DFT results

- BN in F-43m, vacancy of N, charge +3, atom: N with 4 B at 1.46 to 1.64 Å, 2.5 Å from the defect: r²SCAN ΔSCF (remark: such values missed their lab check) N 1s binding energy shift with respect to the pristine bulk 2.16 eV, initial-state contribution to the N 1s core-level shift relative to the perfect crystal 2.23 eV, final-state contribution to the N 1s core-level shift relative to the perfect crystal -0.07 eV